When trigonal Mn2CuO6 (P-31m) is calculated with r2SCAN+U, the μ_0M_s is 0.42 T and the spin polarization P at the Fermi energy is 100 %. When trigonal Sc3CNS (P-3m1) is calculated with DFT (r2SCAN), the plasma frequency ω_p is 2.49 eV, the Fermi-surface rms average of v_F is 3.63 ×10⁵ m/s, the product of electrical resistivity ρ and carrier mean free path λ is 31.9 ×10⁻¹⁶ Ω m², the lowest free-carrier plasma energy is 0.19 eV, the largest principal value of ω_p is 3.05 eV and the resistivity scaling figure of merit ρλ for the best axis is 21.3 ×10⁻¹⁶ Ω m². When tetragonal SnTi2ZrC (P4/mmm) is calculated with DFT (r2SCAN), the imaginary dielectric function ε_2 (interband only) at 0.5 eV is 56, the imaginary dielectric function ε_2 (interband only) at 0.75 eV is 39, the imaginary dielectric function ε_2 (interband only) at 1 eV is 29, the imaginary dielectric function ε_2 (interband only) at 1.25 eV is 22, the imaginary dielectric function ε_2 (interband only) at 1.5 eV is 18 and the imaginary dielectric function ε_2 (interband only) at 2 eV is 18. When AcSbBr6 (C2/m) is calculated with r2SCAN+rVV10, the closest Sb–Br contact distance is 2.79 Å and the closest Ac–Br contact distance is 3.00 Å. When trigonal TaHgCsCl6 (P312) is calculated with r2SCAN+rVV10, the DOS effective mass m_d* of the conduction band is 12 mₑ, the N_c at 300 K is 1.1e+21 per cm³, the spacing of the two lowest CBs is 0.00 eV, the effective mass of a hole (m*_h) is 14 mₑ, the hole density-of-states effective mass is 12 mₑ and the effective DOS N_v (T = 300 K) is 1e+21 per cm³. When Tl5AtCl4 (C2/m) is calculated with r2SCAN+rVV10 shifted to the HSE06 gap, the n(0) is 2.26, the high-frequency dielectric constant ε_∞ is 5.11, the RI at 589 nm is 2.41, the optical anisotropy Δn in the long-wavelength limit is 0.009, the birefringence value (Δn) at λ = 589 nm is 0.013 and the Abbe's number is 9.5. When monoclinic BiPd8P2 (C2/m) is calculated with DFT (r2SCAN), the plasma frequency ω_p is 3.91 eV, the Fermi-surface rms average of v_F is 4.90 ×10⁵ m/s, the product of electrical resistivity ρ and carrier mean free path λ is 16.4 ×10⁻¹⁶ Ω m², the lowest free-carrier plasma energy is 3.27 eV, the largest principal value of ω_p is 4.25 eV and the resistivity scaling figure of merit ρλ for the best axis is 14.4 ×10⁻¹⁶ Ω m². When orthorhombic In2PdCa (Cmcm) is calculated with DFT (r2SCAN), the In quadrupolar coupling constant C_Q (absolute value) is 145 MHz and the highest nuclear quadrupole resonance frequency of indium is 23.9 MHz. When Ti6RhC4 (Cmcm) is calculated with DFT (r2SCAN), the 3d-projected electron count per Ti site in the occupied bands is 2.8, the centre of gravity of the occupied Ti 3d states with respect to the Fermi energy is -2.52 eV, the 4d-projected electron count per Rh site in the occupied bands is 8.3, the centre of gravity of the occupied Rh 4d states with respect to the Fermi energy is -3.12 eV, the 2p-projected electron count per C site in the occupied bands is 3.4 and the centre of gravity of the occupied C 2p states with respect to the Fermi energy is -3.10 eV. We ran DFT (r2SCAN) on tetragonal NbTiB4 (I-4m2) and found that its E_form is -0.9 eV/atom. We ran r2SCAN+U on CaVO3 (P-1) and found that its effective DOS N_v (T = 300 K) is 3.3e+20 per cm³, its energy separation to the next valence band of the same spin is 0.03 eV and its separation of the valence-band edges of the two spin channels is 1.75 eV. We ran DFT (r2SCAN) on orthorhombic Sn2IrTi8 (Immm) and found that its closest Ti–Ir contact distance is 2.48 Å, its closest Ti–Sn contact distance is 2.83 Å and its NN Ti–Ti separation is 2.83 Å. When orthorhombic AlNi3Ti2 (Cmmm) is calculated with DFT (r2SCAN), the ρλ along the worst axis is 24.2 ×10⁻¹⁶ Ω m². We ran DFT (r2SCAN) on Ce(CN2)Br (P21/m) and found that its closest C–N contact distance is 1.21 Å, its closest Ce–N contact distance is 2.56 Å and its closest Ce–Br contact distance is 3.15 Å. When hexagonal Cu3Sr (P6_3/mmc) is calculated with DFT (r2SCAN), the imaginary dielectric function ε_2 (interband only) at 0.5 eV is 109, the imaginary dielectric function ε_2 (interband only) at 0.75 eV is 61, the imaginary dielectric function ε_2 (interband only) at 1 eV is 25, the imaginary dielectric function ε_2 (interband only) at 1.25 eV is 12, the imaginary dielectric function ε_2 (interband only) at 1.5 eV is 7.5 and the imaginary dielectric function ε_2 (interband only) at 2 eV is 6.2. When monoclinic Pu2LiNa3S6 (C2/m) is calculated with r2SCAN shifted to the HSE06 gap, the calculated optical absorption onset relative to E_g is 0.25 eV, the direct absorption onset at α = 10 μm⁻¹ is 2.10 eV, the direct-transition absorption coefficient α(589 nm) is 10 per μm and the theoretical maximum power conversion efficiency of a 0.5 μm thick solar cell from direct absorption is 22.6 %.